Q: What does r2SCAN+rVV10 give for a surface Al atom (bonded to 3 N, and to W of the adsorbate; 0.1 Å above the adsorbate-free surface's top heavy atom) beside reacted W(CO)6 (split into C6O5W (on Al and N) and O (on Al)) on clean AlN(101̄0) surface (surface coverage 1.08 nm⁻²) (remark: other products may be lower)?
A: The Al-N bond length (min) is 1.85 Å, the max. Al-N bond distance is 1.93 Å and the Al–W bond length to the adsorbate is 3.02 Å.